Computed values

SevenNet-0 (machine-learned potential) run on orthorhombic HgZnCd₃SeTe₄ (No. 21) finished: polycrystalline shear wave velocity = 1.350 km s⁻¹, ΘD (elastic) = 140.2 K
SevenNet-l3i5 (machine-learned potential) run on orthorhombic Zn₂SeO (No. 65) finished: polycrystalline shear wave velocity = 2.056 km s⁻¹, ΘD (elastic) = 262.0 K
PET-MAD-S 1.6 (machine-learned potential) run on cubic CdSr₃F₈ (No. 221) finished: polycrystalline shear wave velocity = 2.580 km s⁻¹, ΘD (elastic) = 346.4 K
GGA-PBEsol run on orthorhombic Mg₄AsBrCl₄ (No. 38) finished: polycrystalline shear wave velocity = 1.964 km s⁻¹, ΘD (elastic) = 224.1 K
SevenNet-l3i5 (machine-learned potential) run on monoclinic Ir₂Ca₂SO₅ (No. 8) finished: polycrystalline shear wave velocity = 2.642 km s⁻¹, ΘD (elastic) = 377.7 K
r²SCAN run on Si3Ge5 (P-43m) finished: polycrystalline shear wave velocity = 3.800 km s⁻¹, ΘD (elastic) = 447.5 K
MACE-MPA-0 (machine-learned potential) run on cubic Pd₃Ag (No. 221) finished: polycrystalline shear wave velocity = 1.971 km s⁻¹, ΘD (elastic) = 261.8 K
GFN1-xTB (tight binding) run on In6P4SbAs (Cm) finished: polycrystalline shear wave velocity = 1.941 km s⁻¹, ΘD (elastic) = 214.7 K